Relaxed structures from a DFT study of the reaction Si-O + HBr → Si-Br + H-O of one molecule with one Si-O bond in organosilicate glass (SiCOH) with one methyl group to three Si (modelled as Si30C10O55H30)

They can include metastable forms, forms that only their symmetry keeps from distorting, and reference structures, such as a clean host or a free molecule. Many lattices were held, and may come from another functional. Learned potentials proposed many of the starting structures, and made any amorphous part.

A cell of the film after the reaction (1 Br, 10 C, 31 H, 55 O and 30 Si atoms), relaxed in r2SCAN+rVV10:
127
Lattice="11.9512 -0.0943 0.067 -0.0942 12.1278 0.0674 0.0664 0.0679 11.9111" pbc="T T T"
Si 2.889 2.348 0.103
O 2.646 5.769 0.206
Si 9.474 11.798 0.171
O 2.969 10.648 0.275
O 8.747 3.76 0.363
C 7.856 10.999 0.49
Si 8.447 5.325 0.658
O 3.553 1.033 0.783
O 9.851 6.139 0.844
H 7.982 9.967 0.829
O 1.858 2.955 1.171
H 7.29 11.549 1.248
O 11.638 4.307 1.346
O 0.447 6.876 1.291
Si 2.728 11.795 1.39
O 1.128 12.076 1.448
O 10.472 11.605 1.454
Si 11.155 5.798 1.718
O 11.522 1.834 2.006
Si 0.514 3.227 1.987
H 6.41 5.009 1.96
Si 11.77 0.248 2.124
C 7.387 5.467 2.152
H 7.228 6.515 2.424
H 4.495 2.338 2.87
H 9.967 8.526 2.928
H 7.835 4.96 3.014
H 4.4 10.933 2.979
C 3.337 11.191 3.011
H 5.421 0.865 3.179
H 8.789 10.891 3.153
H 6.193 2.445 3.344
O 10.737 5.863 3.27
H 2.782 10.277 3.254
H 11.668 8.367 3.388
C 5.261 1.891 3.511
O 0.905 3.602 3.503
H 10.873 9.93 3.514
C 10.725 8.859 3.645
H 8.257 0.308 3.678
H 5.344 6.207 3.801
H 7.159 10.98 3.839
H 3.172 11.905 3.823
O 11.73 12.009 3.763
C 8.185 11.355 3.934
O 2.752 5.019 4.697
Si 1.32 4.3 4.897
Si 10.615 5.573 4.853
C 5.216 6.372 4.873
H 4.761 7.359 5.006
O 10.825 1.938 5.063
O 9.662 4.289 5.139
Si 11.472 0.453 5.167
Si 4.84 2.048 5.293
O 0.164 5.352 5.33
H 6.205 6.386 5.34
Si 10.247 8.483 5.381
O 4.857 3.634 5.641
Si 4.128 5.082 5.584
O 9.969 6.877 5.556
Si 8.809 10.979 5.625
O 3.379 1.418 5.684
O 8.934 9.36 5.838
Si 9.808 2.871 5.915
O 10.302 11.592 5.901
O 0.883 0.613 5.966
O 8.379 2.123 5.973
O 1.455 3.194 6.065
O 5.922 1.242 6.191
H 4.335 9.411 6.196
Si 1.982 1.711 6.441
O 11.475 8.882 6.358
O 7.807 11.685 6.696
Si 7.411 1.1 6.79
O 3.704 5.405 7.105
H 4.227 10.923 7.106
C 4.399 9.845 7.199
O 10.407 3.103 7.389
H 5.421 9.697 7.563
O 1.671 9.186 7.684
Si 0.062 9.118 7.79
O 2.15 1.622 8.044
O 1.379 6.009 8.151
O 7.441 1.477 8.346
Si 3.16 9.09 8.317
Br 6.758 5.93 8.426
Si 2.978 6.01 8.383
O 11.429 10.351 8.573
H 5.553 3.774 8.683
O 3.49 7.525 8.65
O 11.538 7.762 8.76
Si 10.789 3.606 8.872
O 10.886 5.221 8.927
O 5.265 2.906 8.999
Si 0.113 6.387 9.092
O 0.295 3.127 9.221
H 4.459 0.278 9.399
Si 1.252 1.837 9.375
Si 6.346 1.812 9.521
O 0.303 0.559 9.597
O 3.314 5.09 9.665
H 5.866 11.521 9.745
O 3.151 9.863 9.75
O 9.646 3.117 9.876
C 5.403 0.294 9.954
Si 11.638 11.096 9.991
H 5.452 8.769 10.06
H 7.227 8.897 10.147
Si 6.5 6.602 10.548
O 2.225 2.006 10.64
O 0.589 6.4 10.639
C 6.343 8.426 10.589
O 7.253 2.381 10.753
O 0.77 10.375 10.808
O 10.24 11.169 10.787
H 5.161 0.23 11.017
Si 2.26 9.828 11.096
Si 8.791 2.659 11.161
Si 3.828 5.096 11.192
O 5.236 5.88 11.262
O 7.837 6.103 11.281
H 7.326 11.052 11.485
H 6.257 8.756 11.63
O 4.041 3.584 11.736
O 2.138 8.323 11.653
O 9.462 1.328 11.771
Si 1.486 6.878 11.897

A cell of the film after the reaction (1 Br, 10 C, 31 H, 55 O and 30 Si atoms), relaxed in r2SCAN+rVV10:
127
Lattice="11.9512 -0.0943 0.067 -0.0942 12.1278 0.0674 0.0664 0.0679 11.9111" pbc="T T T"
O 2.693 5.924 0.107
Si 2.797 2.424 0.204
Si 9.544 11.546 0.303
O 9.075 3.806 0.397
O 3.116 10.66 0.408
C 7.926 10.7 0.384
Si 8.527 5.319 0.582
O 3.494 1.097 0.809
O 9.862 6.227 0.886
O 0.478 6.906 1.327
O 1.909 3.1 1.356
H 7.465 10.744 1.368
O 11.617 4.36 1.539
Si 2.797 11.83 1.486
O 10.525 11.528 1.587
O 1.177 11.992 1.582
Br 8.088 1.473 1.822
H 6.476 4.796 1.782
Si 11.153 5.881 1.796
O 11.588 1.813 1.908
C 7.352 5.421 1.987
Si 0.498 3.244 2.099
Si 11.817 0.244 2.202
H 7.009 6.447 2.154
H 7.822 5.052 2.905
H 4.575 11.226 3.078
C 3.484 11.311 3.104
H 5.188 1.257 3.232
H 9.689 8.576 3.178
H 4.06 2.623 3.263
H 3.076 10.317 3.326
O 10.755 6.035 3.355
H 11.435 8.63 3.446
H 8.209 10.6 3.5
H 5.787 2.859 3.583
C 4.939 2.183 3.749
O 0.827 3.463 3.661
H 10.474 10.089 3.654
O 11.844 0.018 3.791
C 10.474 9.011 3.806
H 5.625 5.493 3.915
H 3.2 11.975 3.923
H 7.414 12.065 4.075
C 7.684 11.041 4.35
H 6.758 10.475 4.514
H 4.957 6.978 4.596
O 2.737 4.866 4.798
C 5.341 5.984 4.849
Si 10.633 5.655 4.924
Si 1.275 4.21 5.02
Si 11.376 0.521 5.25
O 10.793 2.031 5.214
O 9.632 4.393 5.16
O 0.161 5.327 5.393
H 6.245 6.105 5.455
Si 4.689 2.029 5.56
Si 10.24 8.576 5.578
Si 4.077 5.003 5.731
O 10.057 6.948 5.712
O 10.155 11.644 5.839
O 8.297 2.205 5.923
Si 8.671 10.974 5.899
O 3.287 1.278 5.979
Si 9.716 2.981 5.962
O 0.734 0.587 6.137
O 1.406 3.145 6.234
O 4.628 3.537 6.178
O 8.97 9.391 6.248
O 5.889 1.199 6.272
H 4.463 8.878 6.377
O 11.581 8.985 6.409
Si 1.856 1.641 6.638
Si 7.386 1.252 6.88
H 4.299 10.558 6.917
O 7.861 11.85 7.023
O 3.641 5.741 7.098
C 4.494 9.533 7.254
O 10.193 3.254 7.481
H 5.504 9.499 7.671
Si 0.132 9.182 7.861
O 1.741 9.248 7.858
H 5.873 6.871 8.111
O 1.25 5.975 8.193
O 1.945 1.545 8.255
O 7.422 1.915 8.337
H 7.637 6.891 8.302
Si 2.847 6.018 8.45
Si 3.23 9.032 8.48
O 11.514 10.438 8.63
H 4.872 0.995 8.737
C 6.684 6.964 8.837
O 11.52 7.827 8.786
Si 10.615 3.681 8.982
O 3.311 7.478 8.969
O 10.726 5.304 9.075
O 0.17 3.244 9.245
Si 0.013 6.428 9.15
H 4.104 2.481 9.289
H 6.631 7.96 9.289
O 6.543 4.197 9.418
C 4.9 1.77 9.509
Si 1.032 1.923 9.531
Si 6.554 2.57 9.548
O 3.225 4.956 9.61
O 11.874 0.636 9.842
O 3.389 9.884 9.859
O 9.6 3.026 10.024
Si 6.598 5.667 10.13
Si 11.701 11.13 10.067
H 4.693 1.283 10.465
H 10.48 1.096 10.702
O 0.541 6.466 10.679
O 1.082 10.734 10.73
O 1.934 2.084 10.847
O 7.341 2.223 10.933
O 10.409 10.871 10.989
Si 3.805 5.122 11.124
O 5.263 5.808 11.086
O 7.89 5.848 11.104
Si 2.422 9.939 11.151
O 9.802 1.084 11.438
Si 8.837 2.549 11.449
H 7.302 11.244 11.589
O 3.952 3.617 11.715
O 2 8.475 11.664
Si 1.472 6.978 11.898
H 8.139 9.728 11.981

A cell of the film with the gas or its products, at a minimum along the reaction's path (1 Br, 10 C, 31 H, 55 O and 30 Si atoms), relaxed in r2SCAN+rVV10:
127
Lattice="11.9381 -0.1924 -0.2767 -0.1928 12.2302 -0.2485 -0.2786 -0.251 11.684" pbc="T T T"
C 9.277 10.256 -0.2
Si 3.609 7.7 -0.149
O 5.826 2.914 0.014
O 3.022 9.204 0.003
O 1.305 11.152 0.013
H 9.776 11.194 0.048
H 11.885 1.319 0.122
O 3.432 4.141 0.092
O 0.844 4.58 0.085
Si 7.492 10.403 0.215
Si 4.238 2.747 0.314
O 2.545 6.609 0.37
H 9.758 9.476 0.393
O 5.026 7.553 0.607
O 10.366 4.923 0.742
Si 2.256 5.049 0.756
O 7.726 4.522 0.864
O 7.287 11.833 0.986
H 1.444 2.038 1.169
C 0.562 1.406 1.296
O 6.952 9.263 1.258
Si 0.867 11.903 1.377
H 11.719 7.669 1.542
Si 9.117 4.53 1.715
O 11.586 10.842 1.743
H 9.463 2.087 1.819
Si 5.907 8.161 1.806
O 4.099 2.407 1.915
H -0.001 1.798 2.148
H 1.429 8.381 2.219
C 9.449 2.919 2.533
O 6.707 6.941 2.465
O 2.062 11.883 2.506
Si 6.812 -0.023 2.643
C 2.172 4.881 2.587
C 0.408 8.293 2.607
O 5.235 11.383 2.631
O 6.47 1.543 2.662
H 1.989 3.844 2.885
O 8.948 5.669 2.877
O 4.895 8.789 2.905
Si 11.688 9.714 2.912
H 10.418 2.95 3.042
H 1.361 5.499 2.986
Si 5.159 2.359 3.123
H 3.107 5.209 3.054
H 8.683 2.698 3.282
O 5.696 3.826 3.549
H 0.435 7.593 3.452
O 10.181 9.542 3.459
Si 7.774 6.526 3.591
O 7.608 11.875 3.64
Si 4.847 10.201 3.678
Si 2.083 11.386 4.057
O 8.381 7.83 4.301
O 3.383 10.445 4.282
O 0.735 10.54 4.347
O 4.493 1.687 4.431
Si 9.407 8.983 4.747
O 7.008 5.708 4.763
O 5.968 10.201 4.859
Si 6.153 4.371 5.004
Si 7.311 11.109 5.037
H 10.13 5.313 5.217
O 2.379 0.422 5.322
O 8.579 10.2 5.405
Si 3.665 1.298 5.761
O 7.112 3.266 5.76
O 10.464 8.422 5.815
O 4.795 4.656 5.855
C 10.06 5.606 6.27
O 7.24 -0.077 6.487
H 9.002 5.742 6.521
O 0.658 7.124 6.512
O 3.216 2.638 6.551
Si 11.007 7.136 6.625
O 4.609 0.391 6.711
Si 3.649 4.157 6.901
H 10.438 4.774 6.875
O 2.317 5.076 6.869
H 7.279 9.053 7.152
Si 7.356 3.098 7.365
Si 1.83 6.514 7.449
Si 6.036 0.39 7.472
O 3.144 7.477 7.469
O 6.381 1.912 7.91
O 8.858 2.822 7.91
O 6.912 4.521 7.982
H 8.409 10.111 8.011
C 7.58 9.412 8.141
O 10.919 7.513 8.216
O 4.302 4.28 8.388
O 5.537 6.641 8.405
H 2.17 9.638 8.376
O 5.763 11.637 8.495
Si 4.295 7.668 8.598
O 4.822 9.18 8.604
H 7.945 8.54 8.691
Si 5.659 5.08 8.819
H 1.193 11.025 8.849
O 1.18 6.405 8.948
Si 6.109 10.113 8.979
C 2.032 10.388 9.158
H 2.927 11.011 9.186
H 8.827 0.18 9.323
H 10.56 0.547 9.313
Si 9.175 2.578 9.516
Si -0.033 7.226 9.69
C 9.602 0.813 9.768
H 3.595 1.406 9.877
O 10.372 3.556 10.022
O 3.62 7.208 9.979
O 7.812 2.924 10.339
O 5.95 4.845 10.39
O 11.111 6.061 10.423
H 9.175 9.779 10.43
O 0.448 8.514 10.532
O 6.243 10.14 10.596
Br 8.278 6.875 10.728
H 9.645 0.576 10.835
Si 1.571 9.678 10.792
C 3.35 1.152 10.915
H 2.274 0.976 10.974
H 6.876 6.834 10.997
Si 11.008 4.593 11.098
H 3.87 0.219 11.161
Si 6.708 3.676 11.248

A cell of the film with the gas or its products, at a minimum along the reaction's path (1 Br, 10 C, 31 H, 55 O and 30 Si atoms), relaxed in r2SCAN+rVV10:
127
Lattice="11.9381 -0.1924 -0.2767 -0.1928 12.2302 -0.2485 -0.2786 -0.251 11.684" pbc="T T T"
H 9.218 11.39 -0.408
H 9.804 9.705 -0.213
O 3.365 3.92 -0.119
O 0.804 4.548 0.024
O 5.857 2.889 0.07
O 2.821 9.069 0.094
O 1.264 11.15 0.055
C 9.116 10.461 0.157
Si 4.27 2.639 0.3
Si 7.343 10.006 0.271
H 0.294 1.644 0.424
Si 2.304 5.003 0.461
O 10.374 5.021 0.714
O 7.751 4.564 0.783
O 4.756 7.369 0.789
O 6.829 11.517 0.834
H 9.379 10.722 1.186
C 0.705 1.429 1.412
Si 0.864 11.881 1.445
H 1.63 2.001 1.524
H 11.641 7.734 1.471
O 6.629 9.143 1.463
H 9.543 2.123 1.618
Si 9.123 4.556 1.647
O 11.533 10.872 1.78
O 4.053 2.438 1.918
Si 5.681 7.937 1.965
H 0.002 1.797 2.166
H 1.338 8.415 2.249
C 2.438 5.17 2.29
Si 6.348 11.912 2.307
C 9.434 2.899 2.385
O 6.295 1.27 2.621
H 3.471 5.379 2.591
O 6.531 6.722 2.555
C 0.3 8.309 2.585
O 2.036 11.737 2.589
H 1.805 5.982 2.659
O 4.962 11.157 2.719
H 2.128 4.244 2.785
O 8.92 5.637 2.855
Si 11.571 9.714 2.925
H 8.594 2.606 3.024
H 10.34 2.903 2.999
Si 5.111 2.239 3.116
O 4.693 8.535 3.111
H 0.281 7.566 3.391
O 10.045 9.544 3.428
O 5.797 3.646 3.538
O 7.428 11.553 3.487
Si 7.713 6.41 3.598
Si 4.651 9.99 3.806
O 8.27 7.77 4.241
Si 1.978 11.274 4.151
O 4.385 1.633 4.426
O 0.576 10.508 4.41
O 3.204 10.257 4.451
Si 9.3 8.91 4.704
O 7.059 5.557 4.81
O 5.811 10.052 4.947
Si 6.196 4.215 4.998
Si 7.165 10.954 4.97
H 10.266 5.227 5.082
O 2.305 0.335 5.38
O 8.438 10.078 5.42
O 10.406 8.324 5.709
Si 3.569 1.262 5.767
O 7.158 3.12 5.753
O 4.814 4.498 5.812
C 10.19 5.491 6.142
O 7.127 -0.123 6.335
H 9.129 5.552 6.405
O 0.707 7.156 6.446
O 3.071 2.623 6.494
Si 11.032 7.075 6.522
H 10.626 4.674 6.727
O 4.536 0.414 6.759
Si 3.642 4.092 6.87
O 2.413 5.151 6.88
Si 6.011 0.359 7.411
Si 7.399 3.006 7.357
Si 1.877 6.59 7.413
O 3.165 7.589 7.482
H 8.451 10.495 7.703
O 6.424 1.831 7.914
O 8.896 2.739 7.907
O 6.939 4.432 7.948
O 10.886 7.444 8.107
H 8.24 8.783 8.13
O 5.272 9.058 8.119
O 4.324 4.081 8.346
O 5.425 6.447 8.271
Si 4.457 7.705 8.444
O 5.82 11.59 8.443
H 2.296 9.643 8.476
C 8.083 9.811 8.469
Si 5.651 4.936 8.769
Si 6.312 10.09 8.801
O 1.229 6.534 8.909
H 1.616 11.198 8.933
H 10.728 0.681 9.28
C 2.256 10.379 9.282
H 8.689 9.929 9.368
H 3.255 10.796 9.421
H 9.052 0.161 9.509
Si 9.204 2.587 9.525
Si -0.06 7.284 9.615
C 9.806 0.885 9.833
H 3.768 1.071 9.969
O 10.309 3.683 9.975
O 4.03 7.79 10.007
O 7.811 2.85 10.329
O 5.927 4.756 10.335
O 11.163 6.13 10.402
O 0.336 8.649 10.384
H 5.312 9.117 10.545
O 5.948 9.877 10.498
Si 1.52 9.683 10.822
H 9.999 0.721 10.896
Br 7.631 7.44 10.875
C 3.52 0.907 11.024
H 2.456 0.673 11.09
Si 10.994 4.67 11.06
Si 6.714 3.646 11.224
H 4.093 0.04 11.372
O 2.322 6.182 11.401
Si 3.314 7.439 11.427

A cell of the film after the reaction (1 Br, 10 C, 31 H, 55 O and 30 Si atoms), relaxed in r2SCAN+rVV10:
127
Lattice="11.9381 -0.1924 -0.2767 -0.1928 12.2302 -0.2485 -0.2786 -0.251 11.684" pbc="T T T"
Si 3.59 7.642 -0.215
O 3.062 9.17 -0.101
O 5.814 2.964 -0.008
O 3.394 4.154 -0.016
O 0.78 4.534 0.042
O 1.424 11.175 -0.012
O 2.405 6.595 0.102
Si 4.224 2.789 0.266
Si 7.42 10.018 0.306
C 9.234 10.286 0.25
H 9.787 9.363 0.423
H -0.033 1.454 0.595
Si 2.206 5.063 0.629
O 10.341 5.03 0.688
O 7.732 4.602 0.766
O 4.785 7.377 0.818
O 6.953 11.572 0.894
H 9.53 11.036 0.984
H 1.478 1.945 1.37
Si 0.95 11.78 1.413
C 0.605 1.293 1.467
O 6.66 9.2 1.508
H 9.505 2.132 1.582
Si 9.103 4.565 1.636
O 11.711 10.61 1.683
O 4.056 2.47 1.867
H -0.134 7.625 2.036
Si 5.704 7.982 1.976
Si 6.412 11.984 2.342
H 0.058 1.614 2.359
C 9.415 2.903 2.356
H 1.494 8.217 2.425
C 2.208 4.99 2.468
O 6.308 1.333 2.592
O 6.571 6.78 2.574
O 2.115 11.718 2.572
O 5.038 11.21 2.748
H 2.089 3.961 2.818
O 8.928 5.644 2.85
C 0.467 8.132 2.8
H 10.34 2.906 2.942
H 3.148 5.38 2.877
H 1.388 5.588 2.875
H 8.595 2.608 3.019
Si 5.11 2.293 3.071
O 4.722 8.585 3.127
Si -0.236 9.775 3.216
O 10.153 9.455 3.389
O 5.799 3.696 3.505
O 7.497 11.67 3.517
Si 7.742 6.432 3.615
H 0.496 7.506 3.7
Si 4.726 10.036 3.828
Si 2.039 11.289 4.144
O 8.327 7.768 4.283
O 4.365 1.697 4.372
O 0.65 10.502 4.4
O 3.289 10.317 4.49
Si 9.38 8.911 4.688
O 7.08 5.566 4.812
O 5.915 10.083 4.946
Si 6.206 4.229 4.978
Si 7.261 11.002 4.97
H 10.196 5.243 5.208
O 2.319 0.372 5.349
O 8.555 10.133 5.349
Si 3.597 1.284 5.726
O 7.155 3.109 5.722
O 10.459 8.354 5.738
O 4.823 4.507 5.791
C 10.141 5.545 6.26
O 7.226 -0.101 6.359
O 3.133 2.61 6.53
H 9.086 5.65 6.532
O 0.708 7.122 6.471
O 4.6 0.397 6.641
Si 11.049 7.107 6.578
Si 3.668 4.101 6.867
H 10.558 4.731 6.864
O 2.402 5.111 6.869
Si 7.407 2.997 7.328
Si 6.038 0.361 7.365
Si 1.88 6.545 7.431
O 3.17 7.538 7.477
H 7.9 8.732 7.644
H 8.358 10.445 7.624
O 6.408 1.839 7.891
O 8.893 2.7 7.901
O 6.983 4.439 7.903
O 5.536 6.514 8.166
O 10.955 7.529 8.153
C 7.933 9.651 8.237
O 4.366 4.156 8.336
H 2.267 9.646 8.333
O 5.783 11.572 8.371
Si 4.408 7.606 8.527
O 5.047 9.081 8.465
Si 5.711 5.005 8.712
Si 6.254 10.078 8.819
H 1.33 11.072 8.771
O 1.226 6.457 8.928
H 8.603 9.448 9.072
C 2.129 10.402 9.111
H 3.046 10.994 9.167
H 8.964 0.125 9.395
H 10.673 0.579 9.435
Si 9.181 2.542 9.523
Si -0.016 7.264 9.65
C 9.688 0.808 9.854
H 3.652 1.344 9.86
O 10.312 3.608 9.985
O 3.845 7.196 9.969
O 7.795 2.854 10.323
O 6.009 4.843 10.28
O 11.123 6.095 10.367
O 0.447 8.582 10.465
O 6.216 10.349 10.522
Br 7.336 7.656 10.738
Si 1.616 9.694 10.73
H 5.939 11.254 10.78
H 9.706 0.596 10.927
H 2.264 1.036 10.916
C 3.349 1.159 10.897
H 9.248 10.397 10.941
Si 10.975 4.64 11.045
H 3.793 0.212 11.224
Si 6.711 3.698 11.187

A cell of the film after the gas was taken out (10 C, 30 H, 55 O and 30 Si atoms), relaxed in r2SCAN+rVV10:
125
Lattice="11.9381 -0.1924 -0.2767 -0.1928 12.2302 -0.2485 -0.2786 -0.251 11.684" pbc="T T T"
Si 3.561 7.675 -0.198
C 9.128 9.758 -0.237
O 3.013 9.196 -0.087
O 5.804 3.106 0.018
O 1.283 11.139 -0.007
O 3.357 4.154 0.078
O 0.771 4.581 0.129
O 2.408 6.621 0.201
Si 7.425 10.238 0.239
H 0.107 1.566 0.266
Si 4.242 2.82 0.336
H 9.785 9.836 0.632
Si 2.196 5.091 0.724
O 10.318 5.098 0.696
O 4.833 7.43 0.749
O 7.721 4.709 0.839
O 7.405 11.667 1.041
C 0.584 1.428 1.24
H 1.474 2.061 1.269
O 6.809 9.128 1.257
Si 0.851 11.917 1.342
H 11.717 7.696 1.607
H 11.839 1.602 1.736
H 9.45 2.213 1.685
Si 9.107 4.657 1.686
O 11.555 10.88 1.719
O 4.137 2.492 1.944
Si 5.78 8.056 1.876
H 1.419 8.463 2.243
C 9.435 3.011 2.436
O 2.049 11.897 2.471
Si 6.851 -0.097 2.636
O 6.479 1.464 2.553
C 2.206 5.023 2.563
O 6.599 6.857 2.553
O 5.271 11.31 2.615
C 0.406 8.358 2.65
H 2.055 3.999 2.92
O 8.964 5.765 2.878
Si 11.662 9.781 2.92
H 10.401 3.017 2.951
H 3.164 5.379 2.961
H 1.413 5.653 2.978
O 4.84 8.742 3.007
Si 5.24 2.342 3.107
H 8.665 2.756 3.17
O 5.855 3.775 3.548
H 0.468 7.685 3.514
O 10.148 9.617 3.461
Si 7.756 6.545 3.622
Si 4.838 10.189 3.711
O 7.601 11.882 3.687
Si 2.079 11.44 4.034
O 8.311 7.904 4.27
O 3.37 10.493 4.281
O 0.71 10.632 4.342
O 4.592 1.673 4.431
Si 9.381 9.01 4.735
O 7.107 5.676 4.824
O 5.948 10.224 4.904
Si 6.245 4.334 5.017
Si 7.301 11.118 5.083
H 10.177 5.267 5.175
O 2.409 0.492 5.276
O 8.566 10.202 5.461
Si 3.716 1.318 5.746
O 10.466 8.383 5.734
O 7.177 3.219 5.786
O 4.864 4.638 5.822
C 10.124 5.562 6.228
O 7.247 -0.06 6.529
O 3.279 2.662 6.537
H 9.069 5.667 6.502
O 0.694 7.123 6.455
Si 11.037 7.118 6.558
O 4.614 0.393 6.726
H 10.542 4.745 6.827
O 2.386 5.103 6.844
Si 3.716 4.179 6.884
H 7.4 9.027 7.281
Si 7.383 3.082 7.397
Si 1.861 6.533 7.413
Si 6.034 0.406 7.503
O 3.153 7.52 7.458
O 6.363 1.932 7.942
O 8.863 2.759 7.972
O 6.978 4.542 7.959
O 10.936 7.524 8.138
H 8.471 10.063 8.231
O 5.585 6.698 8.283
C 7.614 9.387 8.29
H 2.183 9.698 8.333
O 4.376 4.33 8.369
O 5.782 11.653 8.528
Si 4.33 7.693 8.561
O 4.819 9.217 8.573
Si 5.729 5.159 8.768
H 1.165 11.057 8.804
O 1.199 6.429 8.907
H 7.911 8.513 8.879
Si 6.096 10.126 9.02
C 2.009 10.433 9.123
H 2.892 11.073 9.183
H 10.439 0.465 9.447
H 8.691 0.177 9.506
Si 9.141 2.558 9.59
Si -0.039 7.236 9.628
C 9.504 0.787 9.917
H 3.639 1.409 9.926
O 3.738 7.188 9.966
O 10.349 3.529 10.07
O 6.057 5.024 10.341
O 11.08 6.056 10.32
O 7.786 2.99 10.379
O 0.42 8.531 10.473
O 6.155 10.143 10.642
Si 1.547 9.688 10.739
H 9.267 10.148 10.665
H 9.562 0.58 10.991
C 3.431 1.163 10.974
H 2.369 0.926 11.058
Si 10.971 4.636 11.077
H 8.879 8.473 11.087
H 4.009 0.266 11.227
Si 6.707 3.832 11.24

A cell of the film with the gas or its products, at a minimum along the reaction's path (1 Br, 10 C, 31 H, 55 O and 30 Si atoms), relaxed in r2SCAN+rVV10:
127
Lattice="11.9381 -0.1924 -0.2767 -0.1928 12.2302 -0.2485 -0.2786 -0.251 11.684" pbc="T T T"
Si 3.5 7.657 -0.202
C 9.081 9.706 -0.224
O 2.951 9.178 -0.102
O 5.762 3.071 -0.015
O 1.226 11.126 -0.017
O 3.326 4.148 0.061
O 0.733 4.543 0.073
O 2.341 6.603 0.175
Si 7.381 10.208 0.239
H 0.072 1.586 0.302
Si 4.197 2.802 0.311
O 10.29 5.048 0.682
Si 2.144 5.067 0.691
H 9.714 9.717 0.666
O 7.698 4.644 0.82
O 4.75 7.409 0.773
O 7.373 11.631 1.051
O 6.747 9.095 1.24
C 0.568 1.426 1.262
H 1.468 2.044 1.282
Si 0.812 11.905 1.338
H 11.651 7.713 1.561
H 9.43 2.161 1.696
Si 9.08 4.606 1.675
O 11.505 10.886 1.717
H 11.848 1.596 1.781
O 4.1 2.472 1.919
Si 5.73 8.023 1.877
H 1.356 8.457 2.214
C 9.408 2.968 2.438
O 6.435 1.432 2.545
C 2.128 4.994 2.53
O 6.563 6.813 2.518
O 2.017 11.858 2.459
Si 6.814 -0.127 2.641
C 0.34 8.355 2.615
O 5.237 11.274 2.621
H 1.985 3.968 2.884
H 3.074 5.362 2.943
H 1.32 5.611 2.935
O 8.927 5.722 2.857
Si 11.61 9.777 2.909
H 10.369 2.976 2.964
O 4.828 8.705 3.04
Si 5.196 2.317 3.087
H 8.632 2.717 3.168
O 5.811 3.751 3.528
H 0.391 7.665 3.466
O 10.099 9.612 3.455
Si 7.72 6.511 3.592
Si 4.805 10.16 3.726
O 7.563 11.86 3.693
Si 2.042 11.407 4.024
O 8.27 7.877 4.229
O 3.329 10.457 4.278
O 0.668 10.609 4.333
O 4.54 1.656 4.41
Si 9.336 8.98 4.718
O 7.068 5.651 4.802
O 5.904 10.219 4.927
Si 6.198 4.313 4.994
Si 7.27 11.098 5.091
H 10.179 5.204 5.151
O 2.37 0.462 5.263
O 8.517 10.157 5.463
Si 3.676 1.295 5.731
O 10.42 8.331 5.705
O 7.127 3.195 5.768
O 4.822 4.617 5.807
Br 11.189 1.103 6.048
C 10.111 5.505 6.201
O 0.662 7.099 6.447
O 7.228 -0.074 6.537
O 3.247 2.637 6.529
H 9.053 5.597 6.465
Si 11 7.075 6.535
O 4.584 0.367 6.701
H 10.1 1.786 6.689
H 10.539 4.699 6.809
O 2.352 5.081 6.846
Si 3.679 4.155 6.876
H 7.364 9.02 7.276
Si 7.323 3.061 7.378
Si 1.825 6.512 7.411
Si 5.995 0.383 7.492
O 3.118 7.498 7.462
O 6.31 1.914 7.931
O 8.816 2.718 7.934
O 6.949 4.522 7.947
O 10.883 7.479 8.115
H 8.439 10.038 8.239
O 5.551 6.678 8.28
C 7.575 9.371 8.289
H 2.142 9.691 8.324
O 4.349 4.306 8.357
O 5.738 11.635 8.519
Si 4.295 7.673 8.563
O 4.783 9.197 8.573
Si 5.697 5.139 8.759
H 1.131 11.059 8.786
O 1.159 6.415 8.904
H 7.862 8.489 8.871
Si 6.059 10.111 9.017
C 1.968 10.428 9.112
H 2.855 11.062 9.177
H 10.455 0.477 9.409
H 8.717 0.139 9.463
Si 9.106 2.531 9.565
Si -0.087 7.22 9.613
C 9.511 0.769 9.88
H 3.58 1.394 9.9
O 10.292 3.534 10.021
O 3.712 7.168 9.972
O 7.74 2.942 10.341
O 6.038 4.997 10.329
O 11.038 6.049 10.32
O 0.362 8.529 10.442
O 6.121 10.137 10.638
Si 1.492 9.681 10.723
H 9.264 10.122 10.726
C 3.367 1.153 10.948
H 9.571 0.561 10.954
H 2.301 0.932 11.03
Si 10.93 4.615 11.05
H 8.812 8.439 11.049
H 3.93 0.248 11.204
Si 6.673 3.79 11.218
